BeK4P2 [R-3m]
functional: DFT (PBEsol)
lowest optical phonon at the zone centre (negative if imaginary): 54.79 cm⁻¹

NbAlN2 [P-3m1], -2.4% biaxial strain in the (0001) plane
functional: r2SCAN meta-GGA
lowest optical phonon at the zone centre (negative if imaginary): 236.2 cm⁻¹

Ga4NiPdLa2 [Amm2]
functional: PET-OMat-S (machine-learned potential)
lowest optical phonon at the zone centre (negative if imaginary): 52.86 cm⁻¹

Ni2Fe [I4/mmm]
functional: DFT (PBE)
lowest optical phonon at the zone centre (negative if imaginary): 171.9 cm⁻¹

AlGaNi2 [Fm-3m]
functional: DFT-LDA
lowest optical phonon at the zone centre (negative if imaginary): 162.2 cm⁻¹

Bi3Al2Ga [Imm2]
functional: SevenNet-l3i5+D3(BJ) (machine-learned potential)
lowest optical phonon at the zone centre (negative if imaginary): 28.23 cm⁻¹

Zn2MgS3 [P3m1], (0001) biaxial strain, ε = +3%
functional: PET-OMAD-S+D3(BJ) (machine-learned potential)
lowest optical phonon at the zone centre (negative if imaginary): 60.37 cm⁻¹

zinc blende boron phosphide [F-43m], uniaxial strain ∥ [110]: -2%
functional: GFN1-xTB (tight binding)
lowest optical phonon at the zone centre (negative if imaginary): 785.2 cm⁻¹

MgBe3O4 [I-42m]
functional: MACE-MPA-0 (machine-learned potential)
lowest optical phonon at the zone centre (negative if imaginary): 327.6 cm⁻¹

zinc blende aluminum nitride, (111) biaxial strain, ε = +2%
functional: DFT (PBE)
lowest optical phonon at the zone centre (negative if imaginary): 597.2 cm⁻¹
mean electronic relative permittivity: 4.713
long-wavelength refractive index (mean over directions): 2.171
birefringence (extraordinary less ordinary index): -0.022
experimental value: unstrained AlN (wurtzite, P63mc): refractive index = 2.2 (300 K); unstrained AlN (zinc blende, F-43m): electronic permittivity = 4.2

PtCoMn2 [P4/mmm]
functional: SevenNet-l3i5 (machine-learned potential)
lowest optical phonon at the zone centre (negative if imaginary): 139.2 cm⁻¹

CdZnSSe [P3m1]
functional: Stillinger-Weber (force field)
lowest optical phonon at the zone centre (negative if imaginary): 56.98 cm⁻¹

Zr2CrB2 [P4/mbm]
functional: PET-OMat-S (machine-learned potential)
remark: not the ground state
lowest optical phonon at the zone centre (negative if imaginary): 110.7 cm⁻¹

GaLiAsCl [I212121], at 3 GPa
functional: DFT (PBE)
lowest optical phonon at the zone centre (negative if imaginary): 74.93 cm⁻¹

In3P2Sb [Imm2]
functional: DFT (PBE)
lowest optical phonon at the zone centre (negative if imaginary): 48.51 cm⁻¹

MgPb2S2Se [P3m1], using the Pb2CdS2Se cell parameters
functional: PET-OMAD-S (machine-learned potential)
lowest optical phonon at the zone centre (negative if imaginary): 45.11 cm⁻¹

GeSi2 [P3m1], (11-20) biaxial strain, ε = -2.4%
functional: DFT-LDA
lowest optical phonon at the zone centre (negative if imaginary): 70.37 cm⁻¹

In3B2N5 [R3m]
functional: DFT (PBE)
lowest optical phonon at the zone centre (negative if imaginary): -199.1 cm⁻¹

AlInAsSb [R3m]
functional: PET-OMAD-S (machine-learned potential)
lowest optical phonon at the zone centre (negative if imaginary): 43.32 cm⁻¹

Al2YLuO6 [Imm2]
functional: r2SCAN meta-GGA
lowest optical phonon at the zone centre (negative if imaginary): 79.82 cm⁻¹

SnZn3Hf4O12 [Im-3]
functional: MACE-MPA-0 (machine-learned potential)
lowest optical phonon at the zone centre (negative if imaginary): -97.48 cm⁻¹

EuGe2-type CaSi2 [P-3m1]
functional: DFT (PBEsol)
lowest optical phonon at the zone centre (negative if imaginary): 186.9 cm⁻¹

zinc-blende InP [F-43m], -3% uniaxial strain along [110]
functional: DFT (PBE)
lowest optical phonon at the zone centre (negative if imaginary): 284.1 cm⁻¹

SnZrSr2O6 [I4/m]
functional: MACE-MPA-0 (machine-learned potential)
lowest optical phonon at the zone centre (negative if imaginary): -80.53 cm⁻¹

Ge4SnS3Te2 [I4mm]
functional: SevenNet-l3i5 (machine-learned potential)
lowest optical phonon at the zone centre (negative if imaginary): -133.0 cm⁻¹

cesium lithium molybdate [F-43m]
functional: r2SCAN meta-GGA
lowest optical phonon at the zone centre (negative if imaginary): -72.58 cm⁻¹

Pb2LaNaO6 [I-42m]
functional: SevenNet-l3i5+D3(BJ) (machine-learned potential)
lowest optical phonon at the zone centre (negative if imaginary): -162.0 cm⁻¹

SnTe2, sheet
functional: rev-vdW-DF2
lowest optical phonon at the zone centre (negative if imaginary): 66.30 cm⁻¹

α-magnesium
functional: r2SCAN meta-GGA
lowest optical phonon at the zone centre (negative if imaginary): 138.3 cm⁻¹

Co2NiPbO4 [P2/m]
functional: PET-MAD-S 1.6 (machine-learned potential)
lowest optical phonon at the zone centre (negative if imaginary): -34.28 cm⁻¹

OII-hafnium oxide, +2% (010) biaxial strain, out-of-plane dimension fixed
functional: DFT (PBE)
lowest optical phonon at the zone centre (negative if imaginary): 73.08 cm⁻¹
mean electronic relative permittivity: 5.681
long-wavelength refractive index (mean over directions): 2.384
experimental value: unstrained HfO2 (phase not stated): electronic permittivity = 4 (from refractive index squared), refractive index = 1.95 (infrared)

Fe2CoNiB4 [Pm]
functional: PET-OMat-S (machine-learned potential)
lowest optical phonon at the zone centre (negative if imaginary): 188.7 cm⁻¹